Calculated properties

With DFT (r2SCAN), we obtain for the Bi6WO12 (14-50) surface (space group R-3, No. 148) (outermost layer 2 Bi (out of Bi6WO4), subsurface 2 O, 2 O, Bi4WO4 (out of Bi6WO4) and 2 O, from the bulk band edges) an ionization energy of 4.80 eV.
Calculations on the LaZnPO (101) surface (space group P4/nmm, No. 129) (outermost layer P, subsurface ZnO, from the bulk band edges) with hybrid DFT (HSE06) yield an ionization energy of 4.99 eV.
With hybrid DFT (HSE06), we obtain for the (101) surface of LiSrSb (space group Pnma) (ending in Sb over 2 Sr, from the bulk band edges) an ionization energy of 3.20 eV.
Calculations on the Na4Ga3Ge3O12Br (211) surface (space group P-43n, No. 218) (outermost layer O (out of NaGaGeO2), subsurface a half layer of Na, a half layer of O and GaGe, from the bulk band edges) with DFT (r2SCAN) yield an ionization energy of 7.83 eV.
Calculations on the Ba4Fe3Se10 (010) surface (space group P21/c, No. 14) (outermost layer Se, subsurface a half layer of Fe, Se, Se, Ba, Ba and Fe, from the bulk band edges) with r²SCAN+rVV10 yield an ionization energy of 4.83 eV.
With DFT (r2SCAN), we obtain for the Ta2Co2AlSb (101) surface (space group I-42d, No. 122) (outermost layer Co, subsurface TaSb, Co and TaAl, from the bulk band edges) an ionization energy of 4.51 eV.
With r²SCAN+U, we obtain for the (001) surface of Mg7NiO8 (space group P4/mmm) (ending in Mg2O2 over Mg2O2 and MgNiO2, from the bulk band edges) an ionization energy of 5.05 eV.
Calculations on the C11H16NO5P (001) surface (space group P21, No. 4) (outermost layer H, subsurface H and 2 C, from the bulk band edges) with r²SCAN+rVV10 yield an ionization energy of 6.03 eV.
With hybrid DFT (HSE06), we obtain for the Cs4PbO3 (001) surface (space group P21, No. 4) (outermost layer O, subsurface Cs, from the bulk band edges) an ionization energy of 2.84 eV.
With hybrid DFT (HSE06), we obtain for a (110)-oriented surface of zinc metavanadate (ZnV2O6) (space group Pbcn, No. 60) (outermost layer O, subsurface O and V, from the bulk band edges) an ionization energy of 9.53 eV.
With DFT (r2SCAN), we obtain for the Na2ZrGe2O7 (011) surface (space group P-1, No. 2) (outermost layer O, subsurface Zr, from the bulk band edges) an ionization energy of 6.12 eV.
Calculations on the (11-1) surface of AgGaTeSe (space group Cc) (ending in Se over Ga, from the bulk band edges) with hybrid DFT (HSE06) yield an ionization energy of 5.75 eV.